{"compound": "monoclinic CrMoO(PO4)", "space_group": "C2/c", "method": "r2SCAN+rVV10", "maximum atomic magnetic moment μ_max [Bohr magnetons]": 2.95, "saturation magnetisation μ_0M_s [T]": 0.12, "min(E_non-FM) − EFM [meV per magnetic atom]": -292}
{"compound": "U2Ni2In", "space_group": "P4/mbm", "method": "r2SCAN", "maximum atomic magnetic moment μ_max [Bohr magnetons]": 2.07, "saturation magnetisation μ_0M_s [T]": 0.00, "unsigned degree of spin polarisation at EF [%]": 0.0, "min(E_non-FM) − EFM [meV per magnetic atom]": -21}
{"compound": "tetragonal NaRh2H6", "space_group": "I4/mmm", "method": "the learned potential PET-MAD, at its own relaxed structure and not DFT's", "V (MLIP-relaxed) [Å³ per atom]": 7.52, "formation energy of the structure optimised solely with a machine-learnt potential [eV per atom]": -0.100, "energy above hull after MLIP-only relaxation [meV/atom]": 76}
{"compound": "Co5O8", "space_group": "C2", "method": "r2SCAN+U", "maximum atomic magnetic moment μ_max [Bohr magnetons]": 2.46, "saturation magnetisation μ_0M_s [T]": 0.00, "min(E_non-FM) − EFM [meV per magnetic atom]": -9}
{"compound": "rhombohedral Na2CrMoS4", "space_group": "R-3m", "method": "r2SCAN", "formation enthalpy [eV per atom]": -1.13}
{"compound": "monoclinic CsAgCl2", "space_group": "C2/c", "method": "r2SCAN+rVV10", "formation enthalpy [eV per atom]": -1.49}
{"compound": "triclinic Ca3Lu2Hf3O12", "space_group": "P1", "method": "r2SCAN", "crystallographic density Dx [g cm⁻³]": 7.77, "formation energy with respect to competing phases [meV/atom]": 33, "cohesive energy [eV per atom]": 7.08}
{"compound": "trigonal Mg2ZrI6", "space_group": "P3m1", "system": "gap: HSE06, wavelength: 589, thickness: 500", "method": "HSE06 (with PBE's spin-orbit coupling added)", "calculated difference between the minimum direct and fundamental band gaps including spin–orbit coupling [eV]": 0.00}
{"compound": "ScCrF5", "space_group": "Pmma", "method": "r2SCAN+U+rVV10", "crystallographic density Dx [g cm⁻³]": 3.34, "formation energy with respect to competing phases [meV/atom]": 39}
{"compound": "hexagonal CsYS2", "space_group": "P6_3/mmc", "method": "DD-r2SCANH with spin-orbit coupling", "calculated band-gap energy [eV]": 3.84}
{"compound": "monoclinic CrFe2Co2B5", "space_group": "P2_1/m", "method": "r2SCAN", "crystallographic density Dx [g cm⁻³]": 7.01, "formation energy with respect to competing phases [meV/atom]": 25, "cohesive energy [eV per atom]": 5.60, "D(EF) [per eV per atom]": 0.32}
{"compound": "triclinic Ba5(S3)(HF2)2F6", "space_group": "P1", "system": "start: HSE06", "method": "G₀W₀@HSE06", "min. Eg^dir (G0W0, HSE06 start) [eV]": 4.48, "G0W0 offset of the lowest direct gap above the band gap (HSE06 starting point) [eV]": 0.07}
{"compound": "monoclinic Cs2OsO2Cl4", "space_group": "C2/m", "method": "PBE", "volume per atom [Å³ per atom]": 31.1}
{"compound": "SOF4", "space_group": "C2/c", "method": "r2SCAN+rVV10", "shear modulus G [GPa]": 21, "modulus of elasticity [GPa]": 52}
{"compound": "rhombohedral Cd3AlSbTe3", "space_group": "R3m", "method": "r2SCAN+D3", "crystallographic density Dx [g cm⁻³]": 5.46, "formation energy with respect to competing phases [meV/atom]": 20}
{"compound": "Ba5Ni5F29", "space_group": "P1", "method": "r2SCAN+U", "formation enthalpy [eV per atom]": -2.69}
{"compound": "tetragonal NaB5C", "space_group": "P4mm", "system": "NM calculation", "method": "r2SCAN", "crystallographic density Dx [g cm⁻³]": 2.21, "cohesive energy [eV per atom]": 5.85}
{"compound": "rhombohedral Na2TiTeO6", "space_group": "R3", "method": "the RPA on the volume (on PBEsol's orbitals)", "volume in the random-phase approximation [Å³ per atom]": 12.43}
{"compound": "Nb4SnB4", "space_group": "Immm", "method": "PBE", "crystallographic density Dx [g cm⁻³]": 7.61, "formation energy with respect to competing phases [meV/atom]": 160, "cohesive energy [eV per atom]": 6.79, "D(EF) [per eV per atom]": 0.48}
{"compound": "ICl3", "space_group": "P-1", "method": "r2SCAN+rVV10", "crystallographic density Dx [g cm⁻³]": 3.32, "formation energy with respect to competing phases [meV/atom]": 5, "cohesive energy [eV per atom]": 1.70, "experiment": "density = 3.203 g/cm³ (233 K)"}
{"compound": "Na2FeO3", "space_group": "C2", "method": "r2SCAN+U", "maximum atomic magnetic moment μ_max [Bohr magnetons]": 3.95, "saturation magnetisation μ_0M_s [T]": 0.00, "min(E_non-FM) − EFM [meV per magnetic atom]": -1.5}
{"compound": "tetragonal Fe5Al4", "space_group": "I4/mmm", "system": "transition: Curie", "method": "PBE linear response, Monte Carlo", "Curie temperature from linear response [K]": 661}
{"compound": "monoclinic Cs3NiSiO5", "space_group": "P2_1", "method": "r2SCAN+U", "volume per atom [Å³ per atom]": 20.8}
{"compound": "orthorhombic SrCrHO2", "space_group": "Pmma", "method": "PBE", "formation enthalpy [eV per atom]": -1.80}
{"compound": "rhombohedral C3N4", "space_group": "R3m", "method": "r2SCAN+rVV10", "magnetic moment [μ_B/atom]": 0.00}
{"compound": "anticotunnite Li2O", "method": "r2SCAN", "crystallographic density Dx [g cm⁻³]": 2.19, "formation energy with respect to competing phases [meV/atom]": 89, "cohesive energy [eV per atom]": 3.89, "experiment": "Li2O (Fm-3m): cohesive energy = 4.16 eV per atom; Li2O (fluorite, Fm-3m): density = 2.01 g/cm³ (X-ray)"}
{"compound": "orthorhombic GaNbO4", "space_group": "Pnc2", "method": "r2SCAN", "calculated band-gap energy [eV]": 3.60}
{"compound": "hexagonal GdPt2Sn", "space_group": "P6_3/mmc", "method": "r2SCAN", "shear modulus G [GPa]": 51.3, "modulus of elasticity [GPa]": 137}
{"compound": "rhombohedral KCa2Cd2P3", "space_group": "R-3m", "method": "r2SCAN+rVV10", "crystallographic density Dx [g cm⁻³]": 3.68, "formation energy with respect to competing phases [meV/atom]": 36, "cohesive energy [eV per atom]": 3.16}
{"compound": "Na4CrSe2Br3", "space_group": "R-3m", "method": "r2SCAN+rVV10", "formation enthalpy [eV per atom]": -1.49}
{"compound": "triclinic Cr2F5", "space_group": "P-1", "method": "r2SCAN+U", "calculated band-gap energy [eV]": 2.30}
{"compound": "Os2CuSnSb4", "space_group": "I-42m", "method": "r2SCAN", "compression modulus [GPa]": 71}